{"formula": "monoclinic HfO2", "sg": "P21/c", "case": "S on O's site next to interstitial Cu, charge +2, spin 1/2, on the O site with 3 Hf at a mean 2.08 Å, about C1 symmetry", "xc": "HSE06 hybrid DFT", "sum of Cu atomic spin populations [electrons]": 0.56, "sum of Hf atomic spin populations [electrons]": -0.01, "sum of O atomic spin populations [electrons]": 0.31, "sum of S atomic spin populations [electrons]": 0.13}